Within PW91, orthorhombic Co$_{3}$Fe$_{2}$Ni intermetallic [Pmm2] is found to have an electronic DOS in a window of about ±0.4 eV centered on the Fermi energy of 1.079 states/eV per atom, a spin polarization ratio near the Fermi energy of -56.29 % and a largest local spin magnetic moment μ$_{spin}$ of 2.572 μB.